First-principles data

| crystal | case | theory | shortest sulfur-rhodium distance [Å] | Q_Bader of solute S [e] | expansion normal to the boundary relative to the clean boundary [Å] |
|---|---|---|---|---|---|
| S at the Σ3(112)[1-10] symmetric tilt GB in fcc Rh | at interstitial sites, 2.83 atoms nm⁻² of solute | r2SCAN meta-GGA | 2.19 | -0.35 | 0.32 |